PBEsol ΔSCF on r2SCAN+rVV10 geometries predicts that a surface Zn atom (bonded to 3 O, and to C and Zn of the adsorbate; 1.4 Å below the adsorbate-free surface's top heavy atom) beside intact adsorbed ZnEt2 on bare amorphous InGaZnO4 (coverage 0.86 per nm²) (remark: its lab check passed, but had no case like this; one small patch, and a learned potential made the glass; at best metastable, as a reacted form is lower) has a Zn 2p3/2 binding energy shift relative to the substrate peak of 0.25 eV.